Calculated properties

crystal & functional & energy per atom referenced to the Pna21 structure [meV atom⁻¹] \\
\hline
chalcopyrite MgN$_{2}$Si & MACE-MPA-0+D3(BJ) (machine-learned potential) & 31.70 \\